Crystal  Space group  System  Method  Remark  Result
Al2Ti  #59  (100) facet, 7.7 Å thick film  r²SCAN  -  work function 3.75 eV
scheelite-type TcKO4  #88  (001) facet, 12.6 Å thick film  HSE  -  E_vac − E_VBM 8.73 eV
SnSi2Ge3  P21  -  HSE  -  electronic DOS in a window of about ±0.4 eV centered on the Fermi energy 0.037 states/eV per atom
CuZnRhO4  Imma  neutral Cu vacancy, 28-atom cell, from the pure elements  GGA-PBEsol  -  formation enthalpy 1.63 eV
Sn5Ge3Si4  P3m1  Al substituting for Ge (next to 3 Ge and 1 Sn), 1 in 9  GAM  doubtful  substitution energy E_sub 1.40 eV
MgCa2S3  #164  antimony dopant on a magnesium site, 1 out of 4  r²SCAN  -  substitution energy E_sub 4.81 eV
GaYLa2N  #123  neutral nitrogen vacancy defect, vs. pure elements, 30 atoms/cell  GGA-PBEsol  -  formation enthalpy 4.05 eV
Cu2CaO4  #53  sulfur dopant on an oxygen site (site 1 of 2), doped with 12.5% sulfur  HSE  -  computed largest gap near E_F 2.168 eV; computed E_gap (HOMO-LUMO) 2.168 eV
ZrI2  -  sulfur dopant on an iodine site (site 1 of 2) in a sheet, 1 out of 24  r²SCAN  -  net spin magnetic moment per cell 1 Bohr magnetons; maximum spin magnetic moment on a single atom 0.564 Bohr magnetons
TiZr2GeO8  #35  nitrogen dopant on an oxygen site (site 1 of 4), 1 out of 16  r²SCAN  -  net spin magnetic moment per cell 0.999 Bohr magnetons; maximum spin magnetic moment on a single atom 0.602 Bohr magnetons
Nb2CSe2  R-3m  sheet, 3 layers  rev-vdW-DF2  doubtful  energy of cleavage 0.46 J m-2
Ga2Pt4Ca3  #12  (010) facet, 6.4 Å thick film  SevenNet-l3i5 (machine-learned potential)  -  surface energy 0.87 J m-2
cristobalite-type GeO2  #92  (100) facet, 12.5 Å thick film  GGA-PBEsol  -  surface energy 0.49 J m-2
Ti6Ir7Al16  Fm-3m  Zn substituting for Al (13-fold site), 1 in 16  PET-MAD-S 1.6 (machine-learned potential)  -  substitution energy E_sub 0.94 eV
Ga4AlN2P3  R3m  -  PET-OMAD-S (machine-learned potential)  -  Θ_D (elastic) 449.3 K
Pd3NbMg2  #123  (101) facet, 8.5 Å thick film  r²SCAN  -  electronic DOS in a window of about ±0.2 eV centered on the Fermi energy 0.578 states/eV per atom